| Compound | Functional | Remark | Result |
|---|---|---|---|
| largely disordered NbNi/ZrO$_{2}$ stack, with 4.5 interfacial O atoms per nm² | r²SCAN | a learned potential made the glass | workfunction of the detached gate metal 4.504 eV |
| crystalline Hf3Ta on amorphous HfO2 with 7 O/nm² between them | r²SCAN | a learned potential made the glass | workfunction of the detached gate metal 3.931 eV; unrelaxed W$_{sep}$ 2.834 J m⁻² |
| Re$_{3}$Bi/ZrO$_{2}$ stack | r²SCAN | a learned potential made the glass | workfunction of the detached gate metal 4.089 eV; unrelaxed W$_{sep}$ 0.190 J m⁻² |
| crystalline TiN/ZrO$_{2}$ stack, with 2 interfacial O atoms per nm² | r²SCAN | a learned potential made the glass | workfunction of the detached gate metal 4.645 eV; unrelaxed W$_{sep}$ 3.585 J m⁻² |
| Lu3Ti on amorphous ZrO2 | r²SCAN | a learned potential made the glass | workfunction of the detached gate metal 3.187 eV; unrelaxed W$_{sep}$ 4.862 J m⁻² |
| crystalline Hf$_{3}$TaC$_{4}$/HfO$_{2}$ stack | r²SCAN | a learned potential made the glass | workfunction of the detached gate metal 3.350 eV; unrelaxed W$_{sep}$ 1.969 J m⁻² |
| crystalline TaWC$_{2}$/HfO$_{2}$ stack, with 2 interfacial O atoms per nm² | r²SCAN | a learned potential made the glass | workfunction of the detached gate metal 5.600 eV; unrelaxed W$_{sep}$ 3.669 J m⁻² |
| crystalline Ti3HfN4 on amorphous HfO2 | r²SCAN | a learned potential made the glass | workfunction of the detached gate metal 2.569 eV; unrelaxed W$_{sep}$ 1.969 J m⁻² |